First-principles data

| Crystal | Space group | System | Functional | Remark | Result |
|---|---|---|---|---|---|
| La2PdSi3 | P6/mmm | neutral Pd vacancy, 24-atom cell | DFT-PBEsol | - | density of states within about 0.4 eV of the Fermi level 0.477 states/eV per atom |
| Nb2Ti4CN5 | #12 | - | DFT-HSE06 | - | density of states within about 0.4 eV of the Fermi level 0.329 states/eV per atom |
| intermetallic MnIrCoPb | #44 | - | DFT-r2SCAN | - | density of states within about 0.4 eV of the Fermi level 0.388 states/eV per atom; spin polarisation near the Fermi level 15.42 %; shear modulus (Hill average) 50.34 GPa; Young's modulus (Hill average) 136.4 GPa; largest spin moment on one atom 3.839 μB; Poisson's ratio (Hill average) 0.355 |
| intermetallic Y2IrNi | #225 | neutral Ni-site vacancy, 32-atom cell | optB88-vdW | - | density of states within about 0.4 eV of the Fermi level 0.542 states/eV per atom |
| Hf4TiC5 | I4/m | - | DFT (LDA) | - | density of states within about 0.4 eV of the Fermi level 0.148 states/eV per atom |
| intermetallic Zr3Co2Ga4 | #174 | Mn atom occupying a Co lattice site (next to 3 Ga and 6 Zr), 1 in 6 | mBEEF | - | density of states within about 0.4 eV of the Fermi level 0.439 states/eV per atom |
| intermetallic ScHfPt | #62 | Fe atom occupying a Pt lattice site, 1 in 8 | DFT-HSE06 | - | density of states within about 0.4 eV of the Fermi level 0.507 states/eV per atom |
| Si4Sn3Ge | P-43m | As substituting for Ge, 1 in 4 | DFT-PBEsol | - | density of states within about 0.4 eV of the Fermi level 0.179 states/eV per atom |
| MoNbCN | #187 | neutral Nb-on-Mo antisite, 32-atom cell | BEEF-vdW | - | density of states within about 0.4 eV of the Fermi level 0.397 states/eV per atom |
| cobalt nickel germanide CoNiGe | #26 | - | r2SCAN+rVV10 | - | density of states within about 0.4 eV of the Fermi level 0.775 states/eV per atom |
| intermetallic Ta2MoCo9 | #164 | - | OFR2 | - | density of states within about 0.4 eV of the Fermi level 0.880 states/eV per atom |
| intermetallic NbPt3 | #139 | neutral B in an interstitial position, 36-atom cell | DFT-r2SCAN | - | density of states within about 0.4 eV of the Fermi level 0.527 states/eV per atom |
| intermetallic Y6Rh5Pd | #65 | - | DFT-r2SCAN | - | density of states within about 0.4 eV of the Fermi level 0.475 states/eV per atom |
| calcium platinum gallium silicide Ca2Pt7GaSi3 | #119 | Hf atom occupying a Ca lattice site, 1 in 4 | r2SCAN+SOC | - | density of states within about 0.4 eV of the Fermi level 0.298 states/eV per atom |
| Sn3WS4Se4 | #160 | Cl atom occupying a S lattice site (next to 3 Sn), 1 in 8 | DFT-r2SCAN | doubtful: the average over energy may be far from the value at the Fermi level itself, and can even change the other way | density of states within about 0.4 eV of the Fermi level 0.327 states/eV per atom |
| intermetallic Mg14YMn | #187 | neutral Mn-on-Mg antisite (next to 12 Mg), 32-atom cell | HSE03 | - | density of states within about 0.4 eV of the Fermi level 0.449 states/eV per atom; spin polarisation near the Fermi level -8.41 %; net spin moment of the cell 13.9 μB; largest spin moment on one atom 4.649 μB |
| Y8Ge5Sn | #82 | neutral Ge-site vacancy (site 1 of 2), 28-atom cell | DFT-PBEsol | - | density of states within about 0.4 eV of the Fermi level 0.645 states/eV per atom |
| intermetallic Mg2TiRh4In | #123 | neutral Ti-site vacancy, 32-atom cell | DFT-PBEsol | - | density of states within about 0.4 eV of the Fermi level 0.415 states/eV per atom |
| intermetallic Au4CuSn3 | #187 | - | optB86b-vdW | - | density of states within about 0.4 eV of the Fermi level 0.392 states/eV per atom |
| hafnium tantalum niobium carbide Hf3Ta3NbC7 | #1 | neutral Hf-site vacancy (site 3 of 3), 28-atom cell | DFT (LDA) | - | density of states within about 0.4 eV of the Fermi level 0.244 states/eV per atom |
| intermetallic BaCu | #166 | neutral Cu-site vacancy, 28-atom cell | DFT-r2SCAN | doubtful: the average over energy may be far from the value at the Fermi level itself, and can even change the other way | density of states within about 0.4 eV of the Fermi level 0.780 states/eV per atom |
| Y6SbTe3S2 | C2/m | neutral Y vacancy (site 1 of 2), 36-atom cell | DFT-r2SCAN | - | density of states within about 0.4 eV of the Fermi level 0.380 states/eV per atom |
| Au9Ag2Sn | P4/mmm | neutral Ag-on-Au antisite (site 3 of 4), 24-atom cell | DFT-r2SCAN | - | density of states within about 0.4 eV of the Fermi level 0.319 states/eV per atom |
| tantalum niobium carbide TaNbC2 | #129 | - | r2SCAN+SOC | - | density of states within about 0.4 eV of the Fermi level 0.324 states/eV per atom |
| MgZr6N | P-1 | Ti substituting for Zr (14-fold site), 1 in 18 | DFT-PBEsol | - | density of states within about 0.4 eV of the Fermi level 0.992 states/eV per atom |
| copper nickel telluride CuNi5Te8 | #119 | Mg atom occupying a Ni lattice site (4-fold site), 1 in 10 | r2SCAN+SOC | - | density of states within about 0.4 eV of the Fermi level 0.613 states/eV per atom |
| intermetallic Pt2Cu3 | #84 | - | OFR2 | - | density of states within about 0.4 eV of the Fermi level 0.644 states/eV per atom |
| Ti2Hf4Si3Ge | #38 | - | SCAN+rVV10 | - | density of states within about 0.4 eV of the Fermi level 0.744 states/eV per atom; energy of mixing from Hf2TiSi2 and Hf2TiGe2 in the P4/mbm structure 1.349 meV/atom |
| intermetallic Co9Ag7 | #156 | - | N12 | - | density of states within about 0.4 eV of the Fermi level 0.889 states/eV per atom; spin polarisation near the Fermi level -61.76 %; largest spin moment on one atom 1.637 μB |
| hafnium zirconium tantalum silicide HfZrTaSi6 | #3 | - | r2SCAN+SOC | - | density of states within about 0.4 eV of the Fermi level 0.260 states/eV per atom |
| La3Pt2Ge2 | Immm | - | DFT-PBEsol | - | density of states within about 0.4 eV of the Fermi level 0.855 states/eV per atom |
| W3Mo5 | Im-3m | - | r2SCAN+rVV10 | - | density of states within about 0.4 eV of the Fermi level 0.529 states/eV per atom |